| Compound | Symmetry | System | Method | Remark | Result |
|---|---|---|---|---|---|
| AuNiSb | F-43m | (110) surface, 10.6 Å film | MACE-MPA-0 (machine-learned potential) | - | surface formation energy 0.68 J/m2 |
| Fe2MnNi2 | P4/mmm, #123 | substitutional chromium impurity at the iron site (next to 4 Fe, 4 Mn and 4 Ni), 25% Cr-doped | LDA | - | electronic density of states near the Fermi level (within about 0.4 eV) 1.380 states/eV per atom; spin polarization around the Fermi energy 0.77 %; total magnetic moment per cell 12.61 μ_B; largest atomic spin magnetic moment 2.550 μ_B |
| (010) PdRh5Y6 surface | Cmmm, #65 | 7.2-Å-thick slab | r²SCAN | - | surface formation energy 1.39 J/m2 |
| Ca2Cu3Ga | P63/mmc | neutral Ca-on-Ga antisite, 36-atom cell, from the pure elements | r²SCAN | - | energy of formation 2.90 eV |
| lithium orthotantalate (Li3TaO4) | P2/c, #13 | substitutional zinc impurity at the lithium site (site 3 of 3), 1 in every 12 substituted | SCAN+rVV10 | - | total magnetic moment per cell 0.999 μ_B; largest atomic spin magnetic moment 0.238 μ_B |
| Co3Cu2 | Cm, #8 | substitutional zinc impurity at the copper site (next to 10 Co and 2 Cu), 1 in every 12 substituted | PBEsol | - | substitution energy -0.33 eV |
| BaLaFeO4 | I4mm | - | PBEsol | doubtful | volume 13.9 Å³ per atom |
| I3InSn | R-3, #148 | - | MACE-MPA-0 (machine-learned potential) | - | E_form -0.65 eV atom⁻¹ |
| manganese selenide (MnSe) | P6_3/mmc, #194 | (11-20) facet, 3.8-Å-thick slab | r²SCAN | not the ground state | workfunction 5.05 eV |
| As3B6PSb2 | P3m1, #156 | neutral phosphorus-site vacancy, supercell size: 48 atoms, reference: pure elements | SevenNet-0 (machine-learned potential) | doubtful: the cell, or its vacuum, may be too small for this result | energy of formation 2.85 eV |
| CuIrO4 | I4_1md, #109 | neutral antisite copper on the iridium sublattice, supercell size: 24 atoms, reference: pure elements | LDA | doubtful: it includes the strain energy of another functional's geometry | energy of formation 3.47 eV |
| BiIn2Sb | P-4m2, #115 | neutral antisite bismuth on the antimony sublattice, supercell size: 32 atoms, reference: pure elements | r2SCAN+D4 | - | energy of formation 0.32 eV |
| PdRu4Si5 | P4/mmm, #123 | - | WC | - | electronic density of states near the Fermi level (within about 0.2 eV) 0.202 states/eV per atom |
| BeZnTe2 | I-42d | (110) surface, 8.3 Å film | r²SCAN | - | surface formation energy 0.37 J/m2 |
| Ca2Pd2Cu | C2/m | Ni substituting for Pd, 1 in 12 | r²SCAN | - | substitution energy 1.26 eV |
| Zr4C2TeSe | P-6m2 | (11-20) surface, 3.5 Å film | PBEsol | - | workfunction 4.04 eV |